Computed values

DFT-LDA predicts that an In-for-Cd substitution in wurtzite CdS (substituted fraction x = 1/18) (remark: doubtful: it includes the strain energy of another functional's geometry) has a substitution energy of 0.79 eV. GGA-PBE predicts that a Co-for-Fe substitution in zincblende FeN (substituted fraction x = 1/16) (remark: doubtful: it includes the strain energy of another functional's geometry) has a substitution energy of 0.20 eV. DFT-LDA predicts that a Sb-for-Sn substitution in tetragonal ordered Si0.5Ge0.25Sn0.25 (space group #115) ((001)-oriented, in-plane biaxial strain of +0.75%, 1 of 8 sites doped) (remark: doubtful: it includes the strain energy of another functional's geometry) has a substitution energy of 0.54 eV. GGA-PBEsol predicts that a Ga-for-Si substitution (site 2 of 2) in tetragonal ordered Hf0.5Zr0.5SiO4 (space group #119) (substituted fraction x = 1/6) has a substitution energy of 6.09 eV. GGA-PBEsol gives I substituting for Te in RuTe2 (space group Pa-3) (1 in 16) (remark: doubtful: it includes the strain energy of another functional's geometry) a substitution energy of 0.68 eV. GGA-PBE predicts that Sb substituting for As in Pd5InAs (space group P4/mmm) (1 in 4) has a substitution energy of 0.24 eV. MACE-MPA-0 (machine-learned potential) gives Cu substituting for Co in orthorhombic CoTe2 (space group Pnnm) (1 in 8) a substitution energy of 0.64 eV. PET-OMat-S+D3(BJ) (machine-learned potential) gives an In-for-Sn substitution in rhombohedral SnZnO3 (space group #155) (substituted fraction x = 1/8) a substitution energy of 1.40 eV.